First-principles data

amorphous Al<sub>2</sub>O<sub>3</sub> surface with an F coverage of 7.2 nm⁻², reaction Al* + 3 F* + 2 pyridine(g) → Al vacancy + AlF3(py)2(g) (py = pyridine) at a top Al atom (originally bonded to 2 O and 2 F), periodic surface cell, 1.11 nm² in area
functional: RPBE//r2SCAN+rVV10
remark: not checked against measurements; one patch of a glass that a learned potential made; the surface is metastable, as it has a lower form
total reaction energy per atom removed: -0.18 eV

(110) facet of MgF<sub>2</sub>, reaction Mg* + 2 F* + CO(g) → Mg vacancy + MgF2(CO)(g) at a top Mg atom (originally bonded to 5 F), periodic surface cell, 1.58 nm² in area
functional: rev-vdW-DF2//r2SCAN+rVV10
remark: not checked against measurements
total reaction energy per atom removed: 5.00 eV

amorphous HfO<sub>2</sub> surface with an F coverage of 6.7 nm⁻², reaction Hf* + 4 F* + 4 SiCl4(g) → Hf vacancy + HfCl4(g) + 4 SiFCl3(g) at a top Hf atom (originally bonded to 5 F and 1 O), periodic surface cell, 1.19 nm² in area
functional: rev-vdW-DF2//r2SCAN+rVV10
remark: r2SCAN+rVV10 missed its lab check on which materials etch; one patch of a glass that a learned potential made; the surface is metastable, as it has a lower form
total reaction energy per atom removed: 2.32 eV

a-AlF<sub>3</sub>, reaction Al* + 3 F* + 2 HCl(g) → Al vacancy + AlFCl2(g) + 2 HF(g) at a top Al atom (originally bonded to 5 F), periodic surface cell, 1.39 nm² in area
functional: rev-vdW-DF2//r2SCAN+rVV10
remark: r2SCAN+rVV10 missed its lab check on which materials etch; one site of one small amorphous model
total reaction energy per atom removed: 4.16 eV

(01-12) facet of InF<sub>3</sub>, reaction In* + 3 F* + 2 HNMe2(g) → In vacancy + InF(NMe2)2(g) + 2 HF(g) at a top In atom (originally bonded to 6 F), periodic surface cell, 1.17 nm² in area
functional: r2SCAN+rVV10
remark: this method missed its lab check on which materials etch
total reaction energy per atom removed: 6.04 eV

bulk solid ZnF<sub>2</sub> (P42/mnm), etch reaction ZnF2(s) + Hacac(g) → ZnF(acac)(g) + HF(g)
functional: ωB97M-V//r2SCAN+rVV10
remark: only r2SCAN+rVV10 has a lab check's verdict
total reaction energy per atom removed: 2.14 eV

fluorine-terminated rutile SnO<sub>2</sub>(110) at 9.3 F nm⁻², reaction Sn* + 4 F* + 2 Al(CH3)3(g) → Sn vacancy + SnF2(CH3)2(g) + 2 AlF(CH3)2(g) at a top Sn atom (originally bonded to 5 O and 1 F), periodic surface cell, 1.29 nm² in area
functional: RPBE//r2SCAN+rVV10
remark: r2SCAN+rVV10 missed its lab check on which materials etch; sensitive to the slab's thickness
total reaction energy per atom removed: -0.46 eV

amorphous HfF4, reaction Hf* + 4 F* + Si(CH3)3(OCH3)(g) → Hf vacancy + HfF3(OCH3)(g) + SiF(CH3)3(g) at a top Hf atom (originally bonded to 6 F), 1.39 nm² cell
functional: rev-vdW-DF2//r2SCAN+rVV10
remark: r2SCAN+rVV10 missed its lab check on which materials etch; one site of one small amorphous model
total reaction energy per atom removed: 2.06 eV

bulk solid MgCl<sub>2</sub> (R-3m), etch reaction MgCl2(s) + H2(g) → MgHCl(g) + HCl(g)
functional: ωB97M-V//r2SCAN+rVV10
remark: only r2SCAN+rVV10 has a lab check's verdict
total reaction energy per atom removed: 4.47 eV

bulk LaCl3 (P63/m), etch reaction LaCl3(s) + 3 H2(g) → LaH3(g) + 3 HCl(g)
functional: RPBE//r2SCAN+rVV10
remark: only r2SCAN+rVV10 has a lab check's verdict
total reaction energy per atom removed: 8.54 eV

(10-14) facet of CoCl<sub>2</sub>, reaction Co* + 2 Cl* + HI(g) → Co vacancy + CoClI(g) + HCl(g) at a top Co atom (originally bonded to 5 Cl), periodic surface cell, 1.49 nm² in area
functional: r2SCAN+rVV10
remark: this method missed its lab check on which materials etch
total reaction energy per atom removed: 2.66 eV

fluorinated β-Ga2O3(010), with 11.6 F per nm², reaction Ga* + 3 F* + Hhfac(g) → Ga vacancy + GaF2(hfac)(g) + HF(g) at a top Ga atom (originally bonded to 3 F and 2 O), 1.37 nm² cell
functional: RPBE//r2SCAN+rVV10
remark: r2SCAN+rVV10 missed its lab check on which materials etch; the surface is metastable, as it has a lower form
total reaction energy per atom removed: 1.71 eV

a-AlOF, reaction Al* + 3 F* + 2 CH3OH(g) → Al vacancy + AlF(OCH3)2(g) + 2 HF(g) at a top Al atom (originally bonded to 4 F and 2 O), rebuilt surface structure, A<sub>cell</sub> = 1.39 nm²
functional: RPBE//r2SCAN+rVV10
remark: r2SCAN+rVV10 missed its lab check on which materials etch; one site of one small amorphous model
total reaction energy per atom removed: 4.11 eV

clean wurtzite ZnO(10-10) surface, reaction Zn* + 2 HCl(g) + DME(g) → Zn vacancy holding 2 H + ZnCl2(DME)(g) (DME = 1,2-dimethoxyethane) at a top Zn atom (originally bonded to 3 O), periodic surface cell, 1.34 nm² in area
functional: ωB97M-V//r2SCAN+rVV10
remark: not checked against measurements
total reaction energy per atom removed: -2.39 eV

bulk solid ZrO<sub>2</sub> (P21/c), etch reaction ZrO2(s) + 4 HCOOH(g) → Zr(HCOO)4(g) + 2 H2O(g)
functional: ωB97M-V//r2SCAN+rVV10
remark: only r2SCAN+rVV10 has a lab check's verdict
total reaction energy per atom removed: 0.73 eV

bare MgO(100), reaction Mg* + 2 CH3COOH(g) → Mg vacancy holding 2 H + Mg(CH3COO)2(g) at a top Mg atom (originally bonded to 5 O), 1.41 nm² cell
functional: ωB97M-V//r2SCAN+rVV10
remark: r2SCAN+rVV10 missed its lab check on which materials etch
total reaction energy per atom removed: 0.61 eV

(001) facet of CuCl<sub>2</sub>, reaction Cu* + 2 Cl* + 2 HCOOH(g) → Cu vacancy + Cu(HCOO)2(g) + 2 HCl(g) at a top Cu atom (originally bonded to 4 Cl), periodic surface cell, 1.67 nm² in area
functional: HSE06-D3(BJ)//r2SCAN+rVV10
remark: r2SCAN+rVV10 missed its lab check on which materials etch; a lower magnetic state may exist; its electronic state is in doubt
total reaction energy per atom removed: 3.94 eV

bulk solid TiO<sub>2</sub> (I41/amd), etch reaction TiO2(s) + 4 Hacac(g) → Ti(acac)4(g) + 2 H2O(g)
functional: r2SCAN+rVV10
total reaction energy per atom removed: 0.71 eV

(111) surface of copper with one adatom, reaction Cu* + Htfac(g) → Cu(tfac)(g) + 0.5 H2(g) (tfac = trifluoroacetylacetonate) at the added Cu atom (originally bonded to 3 Cu), periodic surface cell, 1.37 nm² in area
functional: r2SCAN+rVV10
remark: not checked against measurements
total reaction energy per atom removed: 1.50 eV

bulk solid HfF<sub>4</sub> (C2/c), etch reaction HfF4(s) + 2 Hacac(g) → HfF2(acac)2(g) + 2 HF(g)
functional: HSE06-D3(BJ)//r2SCAN+rVV10
remark: only r2SCAN+rVV10 has a lab check's verdict
total reaction energy per atom removed: 1.83 eV

bulk LaF3 (P-3c1), etch reaction LaF3(s) + iPrOH(g) → LaF2(OiPr)(g) + HF(g)
functional: RPBE//r2SCAN+rVV10
remark: only r2SCAN+rVV10 has a lab check's verdict
total reaction energy per atom removed: 3.05 eV

fivefold-coordinated site on ScF<sub>3</sub>(100), reaction Sc* + 3 F* + 2 HCl(g) → Sc vacancy + ScFCl2(g) + 2 HF(g) at a top Sc atom (originally bonded to 5 F), periodic surface cell, 1.62 nm² in area
functional: ωB97M-V//r2SCAN+rVV10
remark: r2SCAN+rVV10 missed its lab check on which materials etch; the vacancy's form may be peculiar to r2SCAN+rVV10
total reaction energy per atom removed: 5.70 eV

a-ZrF<sub>4</sub>, reaction Zr* + 4 F* + 3 SiCl4(g) → Zr vacancy + ZrFCl3(g) + 3 SiFCl3(g) at a top Zr atom (originally bonded to 6 F), periodic surface cell, 1.39 nm² in area
functional: ωB97M-V//r2SCAN+rVV10
remark: r2SCAN+rVV10 missed its lab check on which materials etch; one site of one small amorphous model
total reaction energy per atom removed: 2.07 eV

SnF4(001), reaction Sn* + 4 F* + 2 HNMe2(g) → Sn vacancy + SnF2(NMe2)2(g) + 2 HF(g) at a top Sn atom (originally bonded to 6 F), 1.65 nm² cell
functional: rev-vdW-DF2//r2SCAN+rVV10
remark: r2SCAN+rVV10 missed its lab check on which materials etch
total reaction energy per atom removed: 3.99 eV